DFT results

compound  space group  functional  result  experiment
CdSrRbBr$_{5}$  C2/c  r2SCAN+rVV10 shifted to the HSE06 gap  refractive index in the long-wavelength limit 1.71; electronic part of the relative permittivity (ε$_{el}$) 2.93; RI at 589 nm 1.75; long-wavelength birefringence 0.028; birefringence Δn at 589 nm 0.031; V-number 30  -
Na$_{2}$SnP$_{2}$O$_{8}$  P$\bar{3}$  r2SCAN shifted to the HSE06 gap  refractive index in the long-wavelength limit 1.57; electronic part of the relative permittivity (ε$_{el}$) 2.48; RI at 589 nm 1.59; long-wavelength birefringence 0.016; birefringence Δn at 589 nm 0.018; V-number 64  -
Be$_{4}$KSbO$_{7}$  P6$_{3}$mc  r2SCAN shifted to the HSE06 gap  refractive index in the long-wavelength limit 1.76; electronic part of the relative permittivity (ε$_{el}$) 3.11; RI at 589 nm 1.78; long-wavelength birefringence 0.000; birefringence Δn at 589 nm 0.000; V-number 68  -
KMgVCl6  C2/c  r2SCAN+U+rVV10 shifted to the HSE06 gap  refractive index in the long-wavelength limit 1.70; electronic part of the relative permittivity (ε$_{el}$) 2.90; RI at 589 nm 1.74; long-wavelength birefringence 0.020; birefringence Δn at 589 nm 0.024; V-number 28  -
BaSrMgCl6  P-31c  r2SCAN+rVV10 shifted to the HSE06 gap  refractive index in the long-wavelength limit 1.65; electronic part of the relative permittivity (ε$_{el}$) 2.72; RI at 589 nm 1.67; long-wavelength birefringence 0.018; birefringence Δn at 589 nm 0.020; V-number 48  -
LaCaPS  R3m  r2SCAN+rVV10 shifted to the HSE06 gap  refractive index in the long-wavelength limit 2.74; electronic part of the relative permittivity (ε$_{el}$) 7.52; RI at 589 nm 3.41; long-wavelength birefringence 0.096; birefringence Δn at 589 nm 0.110; threshold energy for direct absorption of 1 per micrometer 1.83 eV  -
Al$_{2}$CaO$_{4}$  P2$_{1}$  r2SCAN shifted to the HSE06 gap  refractive index in the long-wavelength limit 1.63; electronic part of the relative permittivity (ε$_{el}$) 2.66; RI at 589 nm 1.65; long-wavelength birefringence 0.013; birefringence Δn at 589 nm 0.013; V-number 60  Al2CaO4 (P21/c): refractive index = 1.643 (at 589 nm, single value), size of the birefringence = 0.02 (single crystal, at 589 nm)
WBi$_{2}$O$_{6}$  P4$_{2}$/mnm  r2SCAN shifted to the HSE06 gap with spin–orbit coupling  refractive index in the long-wavelength limit 2.70; electronic part of the relative permittivity (ε$_{el}$) 7.28; RI at 589 nm 3.07; long-wavelength birefringence 0.372; birefringence Δn at 589 nm 0.587; threshold energy for direct absorption of 1 per micrometer 2.38 eV  -
VGaO$_{4}$  I$\bar{4}$  r2SCAN shifted to the HSE06 gap  refractive index in the long-wavelength limit 1.70; electronic part of the relative permittivity (ε$_{el}$) 2.90; RI at 589 nm 1.74; long-wavelength birefringence 0.006; birefringence Δn at 589 nm 0.008; V-number 25  -
Na$_{3}$P$_{11}$  Pbcn  r2SCAN shifted to the HSE06 gap  refractive index in the long-wavelength limit 2.59; electronic part of the relative permittivity (ε$_{el}$) 6.69; RI at 589 nm 2.81; long-wavelength birefringence 0.183; birefringence Δn at 589 nm 0.223; threshold energy for direct absorption of 1 per micrometer 2.74 eV  -
PtRbCsS$_{2}$  Imm2  r2SCAN+rVV10 shifted to the HSE06 gap  refractive index in the long-wavelength limit 2.29; electronic part of the relative permittivity (ε$_{el}$) 5.23; RI at 589 nm 2.43; long-wavelength birefringence 0.525; birefringence Δn at 589 nm 0.675; threshold energy for direct absorption of 1 per micrometer 2.95 eV  -
C$_{8}$H$_{16}$N$_{2}$O$_{12}$Se$_{2}$V$_{2}$  P$\bar{1}$  r2SCAN+rVV10 shifted to the HSE06 gap  refractive index in the long-wavelength limit 1.71; electronic part of the relative permittivity (ε$_{el}$) 2.94; RI at 589 nm 1.74; long-wavelength birefringence 0.145; birefringence Δn at 589 nm 0.162; V-number 35  -